DFT results

When KHgAs (P63/mmc) (r2SCAN structure) is calculated with PBEsol + Boltzmann transport with a constant relaxation time (remark: the same calculation in r2SCAN missed its lab check on Hall coefficients for a constant mean free path; without dispersion, so weakly bound layers or chains may lie too far apart; its Fermi surface is small, so slight doping could change this greatly; it has a gap, or nearly one, in some functional, so may be no metal; the mean Hall coefficient's sign depends on the scattering that is assumed; may not be converged; so anisotropic that a polycrystal's value can lie far from the mean), the weak-field ordinary Hall coefficient at 295 K with the magnetic field along the a axis is -233 ×10⁻¹⁰ m³/C, the ordinary part of the weak-field Hall coefficient at 295 K for H//c (R_H < 0 if electron-like) is -829 ×10⁻¹⁰ m³/C and the direction-averaged ordinary low-field Hall coefficient R_H at 295 K (negative for electrons) is -432 ×10⁻¹⁰ m³/C. We ran r²SCAN + SOC + Boltzmann transport with a constant relaxation time on hexagonal YNi3Ga2 (P6/mmm) (at the r2SCAN equilibrium geometry) (remark: the same calculation in r2SCAN missed its lab check on Hall coefficients for a constant mean free path; the mean Hall coefficient's sign depends on the scattering that is assumed; so anisotropic that a polycrystal's value can lie far from the mean) and found that its weak-field ordinary Hall coefficient at 295 K with the magnetic field along the a axis is -0.260 ×10⁻¹⁰ m³/C, its ordinary part of the weak-field Hall coefficient at 295 K for H//c (R_H < 0 if electron-like) is 0.896 ×10⁻¹⁰ m³/C and its direction-averaged ordinary low-field Hall coefficient R_H at 295 K (negative for electrons) is 0.125 ×10⁻¹⁰ m³/C.